Simulation summary

[r2SCAN+rVV10] Hg2TeBr3 in C2/m: net magnetization = 0.00 Bohr magnetons per atom